| compound | case | functional | remark | ΔG⦵ at 25 °C [kJ/mol] |
|---|---|---|---|---|
| aqueous conversion of [Hf(C3H2O4)2(H2O)3] (capped trigonal prismatic, singlet, ligand bound by 4 carboxyl O) to [Hf(C3H2O4)2(H2O)4] (square antiprismatic, singlet, ligand bound by 4 carboxyl O) | balanced by liquid water; ligand, in any protonation state: malonate | ωB97M-V/SMD//B3LYP-D4 with 12 explicit outer waters and a learned potential's vibrations | not checked against measurements; unsure by about 10 kJ/mol | 22.0 |